[r2SCAN meta-GGA] intermetallic Ca4Pd3Pt [#123]: net magnetization = 0.00 μ_B/atom
[r2SCAN meta-GGA] HfRu2PdIn2 [P4/mmm]: net magnetization = 0.00 μ_B/atom
[r²SCAN+rVV10] La2CBr [#166]: net magnetization = 0.00 μ_B/atom
[r²SCAN+rVV10] Al2Si8C9O [#26]: net magnetization = 0.00 μ_B/atom
[r2SCAN meta-GGA] intermetallic ZrNbAl6 [#123]: net magnetization = 0.00 μ_B/atom
[r2SCAN meta-GGA] intermetallic LuRu2Ga [#225]: net magnetization = 0.00 μ_B/atom
[DFT (PBEsol)] intermetallic TaVCr [#63]: net magnetization = 0.00 μ_B/atom
[r2SCAN meta-GGA] ZnIn5Zr2O12 [R3]: net magnetization = 0.00 μ_B/atom
[r2SCAN meta-GGA] BiGaGe10O24 [#35]: net magnetization = 0.00 μ_B/atom
[r2SCAN meta-GGA] Ba3TiO5 [R3c]: net magnetization = 0.00 μ_B/atom
[r2SCAN meta-GGA] palladium phosphide Pd4P [#65]: net magnetization = 0.00 μ_B/atom
[r2SCAN meta-GGA] LaYScAlO6 [P42]: net magnetization = 0.00 μ_B/atom
[r2SCAN meta-GGA] zirconium telluride Zr2Te [#189] (remark: the magnetic order is undecided): net magnetization = 0.11 μ_B/atom
[r2SCAN meta-GGA] hafnium aluminum nitride Hf2AlN [#166]: net magnetization = 0.00 μ_B/atom
[r2SCAN meta-GGA] intermetallic Ru3ZnGaAl [#99]: net magnetization = 0.00 μ_B/atom
[r2SCAN meta-GGA] intermetallic Zr2W3Al [#194]: net magnetization = 0.00 μ_B/atom